DFT results

H2 adsorbed on Mo(321) with a precoverage of 3.0 (CH3)3CN nm⁻² (periodic surface cell of 1.67 square nanometres) was studied in rev-vdW-DF2 (remark: the layer rearranges into a higher form than its reference, and a lower one may exist; an adsorbed state may be short-lived; it may split as it lands; the layer has a lower arrangement that the search missed; the search may have missed a lower arrangement of the layer), where its net Bader charge on the adsorbate equals -0.21 e, its work function change on adsorption equals -0.05 eV and its highest harmonic wavenumber of the adsorbate equals 2218 cm-1.
Within rev-vdW-DF2, adsorbed SiCl4 on NiSi(111) (mixed Ni/Si termination, PF3 precoverage 2.6 nm⁻²) (periodic surface cell of 1.16 square nanometres) is found to have a net Bader charge on the adsorbate of 0.01 e, a work function change on adsorption of -0.13 eV and a highest harmonic wavenumber of the adsorbate of 594 cm-1.
Within rev-vdW-DF2, RuCl4 adsorbed on Ru(0001) precovered with 5.9 Cl per nm² (1.02 nm² cell) (remark: an adsorbed state may be short-lived) is found to have a net Bader charge on the adsorbate of -0.73 e, a work function change on adsorption of 0.65 eV and a highest harmonic wavenumber of the adsorbate of 368 cm-1.
Within rev-vdW-DF2, atomic hydrogen adsorbed on the Al-terminated (100) surface of RuAl with 3.7 preadsorbed iodine atoms per nm² (periodic surface cell of 1.07 square nanometres) is found to have a net Bader charge on the adsorbate of -0.34 e, a work function change on adsorption of -0.04 eV and a highest harmonic wavenumber of the adsorbate of 1716 cm-1.
Within rev-vdW-DF2, HCO* on Ir(111) at an EtCp precoverage of 1.2 nm⁻² (periodic surface cell of 1.61 square nanometres) is found to have a net Bader charge on the adsorbate of -0.49 e, a work function change on adsorption of 0.01 eV and a highest harmonic wavenumber of the adsorbate of 2911 cm-1.